B2GP-PLYP-D3(BJ)//ωB97X-D3(BJ) run on the gas-phase dissociative electron attachment e⁻ + Mo(C2H4)(CO)4 → Mo(C2H4)(CO)3⁻ + CO (remark: not checked against measurements) finished: thermodynamic energy threshold E_thr at 0 K = 0.09 eV
HSE06 on r2SCAN geometries run on amorphous In-Ga-Zn oxide (In:Ga:Zn = 1:1:2), O atom (bonded to 1 In and 2 Zn; 2.15 Å from the defect) at an O vacancy (charge +2; the missing O was bonded to 2 In and 2 Zn; nearest metals In at 2.0 Å, Zn at 2.4 Å, In at 2.5 Å, Zn at 3.2 Å and Zn at 3.3 Å) (remark: such values missed their lab check; a learned potential made the glass; includes a lasting rearrangement of the glass) finished: oxygen-17 quadrupolar coupling C_Q = -3.68 MHz
DFT (r2SCAN) run on amorphous In-Ga-Zn oxide (In:Ga:Zn = 1:4:1), Ga atom (bonded to 4 O at 1.84 to 1.89 Å), defect-free, quenched sample 1 (remark: such values missed their lab check; a learned potential made the glass) finished: ⁷¹Ga C_Q = -7.4 MHz, quadrupolar asymmetry parameter η_Q = 0.38
harmonic transition-state theory on optB88-vdW//rev-vdW-DF2 run on the reaction Ni(CH2CHCH2)(Cp)* → Ni(CH2CHCH2)* + (Cp)* on Ni(111) (remark: the same calculation in rev-vdW-DF2 missed its lab check on barriers; the saddle is mainly another motion than the bond's breaking) finished: lg(k_fwd/s⁻¹) at 200 °C = 8.0, lg(k_fwd/s⁻¹) at 300 °C = 8.7, lg(k_fwd/s⁻¹) at 400 °C = 9.2, lg(k_rev/s⁻¹) at 300 °C, site-normalised, unit coverages = -4.9, log10 of the reaction probability per incident gas molecule at 300 °C = -0.1
hybrid DFT (HSE06) run on α-quartz SiO2 [P3221], Sc on Si's site, charge 0, spin 1/2, about C1 symmetry, nucleus: Sc with 4 O at 1.89 to 2.11 Å, part of the defect, 2.11 Å from the atom with the most spin (remark: transition-metal guests' couplings missed their lab check; HSE06, which gave the structure, may spread the hole too far) finished: ⁴⁵Sc principal hyperfine coupling constant (smallest in magnitude) = -19.8 MHz, eigenvalue of the hyperfine matrix A(⁴⁵Sc) with the middle absolute value = -20.2 MHz, largest-magnitude principal value of the ⁴⁵Sc hyperfine tensor = -20.6 MHz, core spin-polarisation part of the isotropic HFCC of scandium-45 = 2.27 MHz
ωB97X-D3(BJ) run on the reactant complex of the gas-phase reaction HfI4 + Si(CH3)(OSiH3)3 → Hf(CH3)I3 + SiI(OSiH3)3, singlet; second reactant: a molecular model of a methyl; surface modeled: a low-k organosilicate finished: length of the Hf–I bond that is cleaved in the reaction = 2.73 angstrom, Hf-I Mayer bond order (bond broken by the reaction) = 1.12, length of the Si–C bond that is cleaved in the reaction = 1.85 angstrom, Si-C Mayer bond order (bond broken by the reaction) = 1.14, hafnium–carbon distance for the bond that the reaction forms = 3.15 angstrom, Mayer bond order of the Hf–C bond formed in the reaction = 0.15
PBE0-D3(BJ)/SMD//B3LYP-D4 run on ethylenediamine-assisted hydrolysis of the Si–N bond in the silicon nitride cluster model Si(NH2)2(OH)-NHSiH3 in aqueous solution, with 3 extra explicit water molecules and 1 M etchant, via an associative route (remark: this method missed its lab check) finished: free energy of the pre-reaction complex with respect to the isolated reactants at 25 °C = 5.4 kJ mol⁻¹, first transition-state free energy with respect to infinitely separated reactants (silicon–oxygen bond formation and hydrogen transfer, 25 °C) = 49.5 kJ mol⁻¹, Gibbs free energy of the first intermediate (adduct) relative to the separated reactants at 25 °C = 40.5 kJ mol⁻¹, relative Gibbs energy of TS2 (hydrogen transfer, 25 °C, separated reactants as zero) = 54.7 kJ mol⁻¹, Gibbs free energy of the second intermediate (adduct) relative to the separated reactants at 25 °C = 1.2 kJ mol⁻¹, Gibbs free energy of TS3 (2 H transfers) relative to the separated reactants at 25 °C = 43.8 kJ mol⁻¹
LC-ωPBE-D3(BJ)/SMD//B3LYP-D4 run on aqueous cleavage of the Si-H bond of SiH(SiH3)2-H (a cluster model of silicon) by acid hydrolysis with H3O⁺, 1 M etchant, +3 explicit H2O, direct reaction, no adduct formed (remark: this method missed its lab check; probably too high, as the hydronium must stay beside the bond) finished: free energy of the pre-reaction complex with respect to the isolated reactants at 25 °C = 32.3 kJ mol⁻¹, Gibbs free energy of activation for Si–O bond formation, Si–H bond cleavage and 2 H transfers at 25 °C relative to the separated reactants = 139.4 kJ mol⁻¹, ΔG_PC relative to isolated reactants (T = 25 °C) = 4.3 kJ mol⁻¹
LAK + Boltzmann transport with a constant relaxation time run on CsCl-type IrGa, relaxed using the r2SCAN functional (remark: the same calculation in r2SCAN missed its lab check on Hall coefficients for a constant mean free path; the mean Hall coefficient's sign depends on the scattering that is assumed) finished: weak-field ordinary Hall coefficient at 295 K = 1.64 ×10⁻¹⁰ m³/C
DFT (r2SCAN) run on amorphous mixed oxide of indium, gallium and zinc in the atomic proportions 1:3:2, Ga atom (with a share of the trapped electrons; neighbours O at 1.87, 1.98 and 1.99 Å; nearest metal Ga at 2.53 Å; 1.4 Å from the defect) at an O vacancy (charge 0; the missing O was bonded to 3 Ga; nearest metals Ga at 1.4 Å, Ga at 1.6 Å, Ga at 3.3 Å, Zn at 3.3 Å and Zn at 3.3 Å) (remark: such values missed their lab check; a learned potential made the glass) finished: ⁷¹Ga C_Q = -25.5 MHz, quadrupolar asymmetry parameter η_Q = 0.46
ωB97M-V/SMD//B3LYP-D4 run on the aqueous reaction HF + SiF3(OS(O)2(OH)) → SiF4 + H2SO4, undissociated molecules at 1 mol/L in pure water, no explicit solvent (remark: checked against only a few measurements; the continuum hydrates HF too weakly) finished: ΔG of reaction (25 °C) = -61.4 kJ mol⁻¹, ΔE_rxn (electronic) = -54.9 kJ mol⁻¹
ωB97M-V//ωB97X-D3(BJ) run on gas-phase activation of SiH4 by Rh(Me-amd)(CO)2 to give the oxidative addition product RhH(Me-amd)(SiH3)(CO)2, Me-amd: N,N'-dimethylacetamidinate finished: Eckart κ(T) for the highest transition state at T = 100 °C = 1, Eckart κ(T) for the highest transition state at T = 200 °C = 1, Eckart κ(T) for the highest transition state at T = 300 °C = 1, Eckart κ(T) for the highest transition state at T = 400 °C = 1
rev-vdW-DF2//r2SCAN+rVV10 run on TaCl5 on clean β-Ga2O3(010), coverage 0.73 per nm², reacted: split into TaCl4 (on Ga and O) and Cl (on Ga), 1 Ta-Cl bond opened (remark: not checked against measurements; the surface is metastable, as it has a lower form; other products may be lower) finished: reactive adsorption energy E_ads vs. gas-phase adsorbate (more negative = stronger binding) = -4.43 eV
scalar-relativistic r2SCAN run on an isolated pair of neutral S and Fe atoms, lowest electronic state found, classical scattering by the repulsive part of the potential, by centre-of-mass energy (remark: not checked against measurements) finished: MTCS at 100 eV = 2.90 Å², MTCS at 300 eV = 1.77 Å², MTCS at 1000 eV = 0.901 Å², MTCS at 3000 eV = 0.419 Å²
DFT (r2SCAN) run on amorphous In2O3 (a-In2O3), In atom (bonded to 5 O; 3.23 Å from the defect) at interstitial H (charge +1; as a hydroxyl; nearest metals In at 2.9 Å, In at 2.9 Å, In at 2.9 Å, In at 3.1 Å and In at 3.1 Å) (remark: such values missed their lab check, which had only other elements; a learned potential made the glass) finished: C_Q(¹¹⁵In) = -118 MHz, quadrupolar asymmetry parameter η_Q = 0.73
ωB97M-V/SMD//B3LYP-D4 run on aqueous oxidation of the Si-H bond of Si(SiH3)(PH2)(OH)-H (a cluster model of silicon with phosphorus) by H2O2, 3 extra explicit H2O, [etchant] = 1 M, multistep oxidation pathway (remark: this method missed its lab check; the change with temperature is unreliable) finished: Gibbs energy of activation at 80 °C taken as the largest increase from the reactants or any preceding minimum = 131.8 kJ mol⁻¹, base-10 logarithm of the per-bond Eyring rate in s⁻¹ at 80 °C and an etchant concentration of 1 mol L⁻¹ = -6.6
DFT-PBEsol run on monoclinic HfO2 [P21/c], Li hopping between interstitial positions, path: the lowest for long-range travel within one plane, charge +1 (remark: not checked against measurements) finished: lowest principal value of the migration dipole tensor, P_saddle − ⟨P_ground⟩ with the ground state averaged over its orientations (positive when it dilates the lattice) = -5.0 eV, second-largest eigenvalue of the migration dipole tensor P_sad − ⟨P_gs⟩, ground state averaged over its orientations, positive sign for dilation = 8.0 eV, ΔP_max, largest principal elastic dipole of the transition state after subtracting the orientation-averaged ground-state dipole (positive for dilatation of the crystal) = 9.9 eV
PBEsol ΔSCF on r2SCAN+rVV10 geometries run on Ru(0001)-(2×2) with 0.25 ML of O in hcp sites, N atom (in C4H12N2Si; bonded to 2 C and Si, and to Ru of the surface) of reacted SiH2(NMe2)2 (split into C4H12N2Si (on O and Ru) and 2 × H (on Ru)), 0.99 nm⁻² coverage (remark: its lab check passed, but had no case like this; other products may be lower) finished: N 1s core-level binding energy (CLBE, Fermi-level reference, aligned to one measured peak) = 398.84 eV
r2SCAN with HSE06 band edges run on ferroelectric LiNbO3, Mg interstitial, using elemental reference phases for the atomic chemical potentials (remark: a lower state may be missing; the guest may have taken a host atom's site; not checked against measurements) finished: formation energy with the Fermi level at midgap = -4.41 eV, stable charge state q at midgap E_F = 2 e
DFT (r2SCAN) run on 4H-SiC (P63mc) with Al on 2.08% of the Si sites (1.0×10²¹ cm⁻³), periodic array of neutral dopants, site beside 4 C (hexagonal), at the undoped r2SCAN lattice, site symmetry 3m, no spin-orbit coupling (remark: not checked against measurements; another form is close in energy, and other methods may prefer it) finished: ratio of free-hole concentration to dopant concentration = 1
r2SCAN-D4//PBE0-D3(BJ) run on gas-phase reaction GaMe2Et → GaHMe2 + C2H4 (remark: the same calculation in ωB97M-V missed its lab check) finished: single-step enthalpy barrier at 298 K = 130.8 kJ mol⁻¹
B2GP-PLYP-D3(BJ)//ωB97X-D3(BJ) run on gas-phase dissociation Ru(dmbd) → Ru + dmbd, dmbd: 2,3-dimethylbutadiene (remark: not checked against measurements; an atom's spin-orbit lowering may be too small) finished: bond dissociation energy at 0 K = 2.69 eV
DFT (r2SCAN) run on Ni3In2S2 shandite, relaxed using the r2SCAN functional finished: mean Fermi velocity v_F = 4.21 ×10⁵ m/s
HSE06 (relaxed in HSE06) run on N on O's site in amorphous In-Zn oxide (In:Zn = 1:3), at an O site originally bonded to Zn at 1.95 Å, Zn at 1.98 Å, Zn at 2.01 Å, In at 2.22 Å (remark: a learned potential made the glass; not checked against measurements, and a related check on crystals missed; the RPA puts such levels lower in energy; one site in one model) finished: E_c − ε(+/−) = 1.05 eV
DFT-PBEsol run on Al at the Cu(111)/3C-SiC(111) coincidence interface with Si-terminated SiC, solute coverage 1 atom per 0.72 nm², 13:9 coincidence cell, 13.9° rotation, SiC strained -1.4% and -1.4% (remark: the same calculation in r2SCAN missed its lab check; an idealized interface, with no sites tried inside the SiC; the conductor would break within itself first) finished: solute-induced change in the work of separation per solute atom in the Rice-Wang model, solute on the Cu side after fracture (negative = embrittling) = -0.21 eV
hybrid DFT (HSE06) run on LaB2C2 [P4/mbm], relaxed using the r2SCAN functional finished: mean Fermi velocity v_F = 9.07 ×10⁵ m/s
rev-vdW-DF2//r2SCAN+rVV10 run on MnCl2(10-14), reaction Mn(acac)* + Cl* + Hacac(g) → Mn(acac)2* + HCl(g) at a top Mn atom (originally bonded to 5 Cl), 1.58 nm² cell (remark: not checked against measurements) finished: reaction energy of ligand uptake = 0.15 eV
HSE06 (relaxed in HSE06) + transition-state theory with r2SCAN prefactors run on H_i in a-InGaZnO4 (quench rate 270 K/ps), per-site values, averaged (remark: a learned potential made the glass; not checked against measurements) finished: log10 k_hop(100 °C) in s⁻¹, minimum-E_a H⁺ transfer to a neighbouring O, defect charge +1 = 5.0, log10 k_hop(250 °C) in s⁻¹, minimum-E_a H⁺ transfer to a neighbouring O, defect charge +1 = 7.3, log10 k_hop(400 °C) in s⁻¹, minimum-E_a H⁺ transfer to a neighbouring O, defect charge +1 = 8.5
CCSD(T)//ωB97X-D3(BJ) run on gas-phase dissociative electron attachment e⁻ + SiF(OMe)2 → SiF(OMe) + OCH3⁻ (remark: not checked against measurements) finished: thermodynamic energy threshold E_thr at 0 K = 1.28 eV
r2SCAN+rVV10 run on a free-standing (10-10) film of 6 cation layers cut from wurtzite (P63mc) AlN, 2×1 cell, with 2 HCl taken up on each face per 31 Å² cell (remark: not checked against measurements) finished: mean interplanar spacing of cation planes 1 and 2 over both film surfaces, indexed from each surface inwards = 2.694 angstrom, mean interplanar spacing of cation planes 2 and 3 over both film surfaces, indexed from each surface inwards = 2.687 angstrom, mean interplanar spacing of cation planes 3 and 4 over both film surfaces, indexed from each surface inwards = 2.687 angstrom
PBE0-D3(BJ)//ωB97X-D3(BJ) run on gas-phase dissociative electron attachment e⁻ + SiF3(OEt) → SiF2(OEt)⁻ + F (remark: not checked against measurements) finished: thermodynamic energy threshold E_thr at 0 K = 4.85 eV
scalar-relativistic r2SCAN run on Ru–Ba pair (neutral atoms, isolated), lowest electronic state found, head-on collision, vs. center-of-mass energy (remark: not checked against measurements) finished: internuclear separation at closest approach for E = 1 eV = 1.814 angstrom, internuclear separation at closest approach for E = 3 eV = 1.747 angstrom, internuclear separation at closest approach for E = 10 eV = 1.619 angstrom, internuclear separation at closest approach for E = 30 eV = 1.440 angstrom, internuclear separation at closest approach for E = 100 eV = 1.203 angstrom, internuclear separation at closest approach for E = 300 eV = 0.973 angstrom